When a phosphorus atom occupying a selenium lattice site in ordered W$_{0.5}$Mo$_{0.5}$Se$_{0.5}$S$_{0.5}$Te (space group P3m1) (substituted fraction x = 1/4) is calculated with rev-vdW-DF2, the ΔE$_{sub}$ is 0.9 eV. When Cd substituting for Ag (site 8 of 9) in Mg3Ag13 (space group P4mm) (1 in 26) is calculated with PBE (remark: doubtful: it includes the strain energy of another functional's geometry), the ΔE$_{sub}$ is 0.0 eV. When a titanium atom occupying a zirconium lattice site in rock-salt ZrC (space group Fm-3m) (substituted fraction x = 1/16) is calculated with PBEsol, the ΔE$_{sub}$ is 0.6 eV. When S substituting for Se in trigonal Se (space group P3221) (1 in 27) is calculated with PBE+D3(BJ), the ΔE$_{sub}$ is 0.0 eV. We ran PBE on an iron atom occupying a rhodium lattice site (4-fold site) in MgRh$_6$As$_4$ (space group P-6m2) (substituted fraction x = 1/18) (remark: doubtful: it includes the strain energy of another functional's geometry) and found that its ΔE$_{sub}$ is 0.8 eV. When Cr-site Ni in LaCrO3 (space group #167) (on 1 of 6 sublattice sites) is calculated with PBE, the ΔE$_{sub}$ is 3.2 eV. We ran PBEsol on a cadmium atom occupying an aluminum lattice site in AlCu (space group R-3m) (substituted fraction x = 1/16) and found that its ΔE$_{sub}$ is 0.8 eV. We ran PBEsol on a silicon atom occupying a nitrogen lattice site (site 4 of 6) in GaSc$_2$Al$_3$N$_6$ (space group Amm2) (substituted fraction x = 1/12) (remark: doubtful) and found that its ΔE$_{sub}$ is 7.3 eV.